{"compound": "a single Ru adatom on Cu(111) with Ta in a quarter of its top layer", "method": "RPBE", "remark": "the same calculation in r2SCAN+rVV10 missed its lab check on metal adatoms; the adatom is metastable, as it's lower once it enters or rearranges the surface; the added element's arrangement is assumed", "adatom adsorption energy E_ads (gas-phase atom as zero, negative if bound) [eV]": -4.955}